{"formula": "film of monoclinic yttrium oxyorthogermanate (20-1) on cubic aluminum phosphide (110)", "xc": "r²SCAN+rVV10", "interface separation energy [J m-2]": 1.33, "minimum distance across the interface d_min [Å]": 1.70, "interfacial dipole energy [eV]": -1.16}
{"formula": "I-42d CaGeN2(001) on I41/amd BaCu2O2(001)", "xc": "r²SCAN+rVV10", "interface separation energy [J m-2]": 2.64, "minimum distance across the interface d_min [Å]": 1.85, "interfacial dipole energy [eV]": 0.86}
{"formula": "film of cubic lead selenide (100) on tetragonal Sr3Ti2O7(001)", "xc": "r²SCAN+rVV10", "interface separation energy [J m-2]": 0.54, "minimum distance across the interface d_min [Å]": 2.27, "interfacial dipole energy [eV]": 1.38}
{"formula": "P63/mmc Al5C3N(0001) on R-3m RbTmS2(0001)", "xc": "r²SCAN+rVV10", "interface separation energy [J m-2]": 0.20, "minimum distance across the interface d_min [Å]": 3.28, "interfacial dipole energy [eV]": 1.41}
{"formula": "film of cubic SrTl(110) on orthorhombic calcium scandate (001)", "xc": "r²SCAN+rVV10", "remark": "this method failed a lab check: work of separation", "interface separation energy [J m-2]": 1.00}
{"formula": "film of B2 TiTc(110) on AuCu3-type TmIn3(100)", "xc": "r²SCAN+rVV10", "interface separation energy [J m-2]": 3.11, "minimum distance across the interface d_min [Å]": 2.59, "ΔΦ (TiTc relative to TmIn3) [eV]": 0.98}
{"formula": "film of tetragonal silver aluminum selenide (101) on cubic gallium phosphide (100)", "xc": "r²SCAN+rVV10", "interface separation energy [J m-2]": 0.79, "minimum distance across the interface d_min [Å]": 2.32, "interfacial dipole energy [eV]": 0.49}
{"formula": "P63/mmc PtSb(10-11) on Cmce Ba2PdF6(100)", "xc": "r²SCAN+rVV10", "remark": "this method failed a lab check: work of separation", "interface separation energy [J m-2]": 0.59}
{"formula": "film of hexagonal AuSn(10-10) on hexagonal aluminum diboride (10-11)", "xc": "r²SCAN+rVV10", "interface separation energy [J m-2]": 1.40, "minimum distance across the interface d_min [Å]": 2.19, "ΔΦ (AuSn relative to AlB2) [eV]": -0.06}
{"formula": "R-3c LaAlO3(10-14) on Pnma SrTa2O6(100)", "xc": "r²SCAN+rVV10", "interface separation energy [J m-2]": 2.99, "minimum distance across the interface d_min [Å]": 1.96, "interfacial dipole energy [eV]": 0.12}
{"formula": "thallium(0001) on a magnesium oxide (110) substrate", "xc": "r²SCAN+rVV10", "remark": "this method failed a lab check: a work of adhesion's change between two substrates", "work of interfacial separation per unit area [J m-2]": 0.90, "adhesion energy Wad (capped at twice the metal's surface energy) [J m-2]": 0.90, "Young contact angle θY [degrees]": 22}
{"formula": "film of bcc chromium(100) on orthorhombic yttrium fluoride (010)", "xc": "r²SCAN+rVV10", "remark": "this method failed a lab check: work of separation", "interface separation energy [J m-2]": 0.65}
{"formula": "I-42d ZnSnSb2(110) on P-4m2 CdZnTe2(112) [zincblende (110)], fit 2", "xc": "r²SCAN+rVV10", "interface separation work (W_sep) [J m-2]": 0.98, "closest atomic contact across the interface [Å]": 2.60, "dipole at the interface [eV]": -0.03}
{"formula": "potassium(110) on a Re-terminated rhenium diboride (0001) substrate", "xc": "r²SCAN+rVV10", "work of interfacial separation per unit area [J m-2]": 1.14, "adhesion energy Wad (capped at twice the metal's surface energy) [J m-2]": 0.26, "Young contact angle θY [degrees]": 0, "interface distance d_int [Å]": 3.12}
{"formula": "film of cubic ZrMo2(110) on orthorhombic hafnium monosilicide (110)", "xc": "r²SCAN+rVV10", "interface separation energy [J m-2]": 4.82, "minimum distance across the interface d_min [Å]": 2.48, "ΔΦ (ZrMo2 relative to HfSi) [eV]": -0.15}
{"formula": "film of cubic BaMoO3(111) on orthorhombic magnesium germanium nitride (010)", "xc": "r²SCAN+rVV10", "remark": "this method failed a lab check: work of separation", "interface separation energy [J m-2]": 2.49}